ωB97X-D3(BJ) gives gas-phase ligand exchange between TaBr5 and Al(C2H5)3 to form Ta(C2H5)Br4 and Al(C2H5)2Br a Ta-C distance (new bond, first product) of 2.14 angstrom, a Ta-C Mayer BO (bond formed, product 1) of 1.08, a Ta Hirshfeld charge (first product) of 0.53 e, a newly formed Al–Br bond distance in product 2 of 2.27 angstrom, a Mayer bond index for the Al-Br bond formed in the second product of 1.12 and a net charge on Al in the second product from Hirshfeld population analysis of 0.54 e.
ωB97X-D3(BJ) predicts that gaseous Ta(tBu)Cl4⁺ (doublet, cation of: (tert-butyl)tetrachlorotantalum) has a Ta(center)–C(ligand) distance of 2.834 angstrom, a Ta(center)–Cl(ligand) distance of 2.226 angstrom, a θ_min(C–Ta–Cl) of 81 deg, a maximum bond angle θ(C-Ta-Cl) of 180 deg, a smallest angle subtended at tantalum by two bonded chlorine atoms of 98 deg and a largest Cl–Ta–Cl bond angle of 118 deg.
ωB97X-D3(BJ) predicts that gaseous Ta(CH2Ph)Cl4 (name: (benzyl)tetrachlorotantalum) has a Ta(center)–C(ligand) distance of 2.165 angstrom, a smallest tantalum–chlorine internuclear separation (central atom to ligand) of 2.285 angstrom, a longest Ta–Cl distance from the central atom to a ligand of 2.325 angstrom, a θ_min(C–Ta–Cl) of 87 deg, a maximum bond angle θ(C-Ta-Cl) of 123 deg and a smallest angle subtended at tantalum by two bonded chlorine atoms of 88 deg.